Computed values

PET-MAD-S 1.6 (machine-learned potential) gives In$_{5}$GaN$_{5}$As (Cm) (+2% (001) biaxial strain) an energy relative to the unstrained structure of 7.224 meV atom⁻¹ and an average in-plane stress (tensile positive) of 3.425 GPa. GFN1-xTB (tight binding) gives BiSe$_{2}$ (C2/m) (-1.2% strain applied along the [010] axis) an energy relative to the unstrained structure of 0.594 meV atom⁻¹ and a uniaxial stress (+ tensile, − compressive) of -0.697 GPa.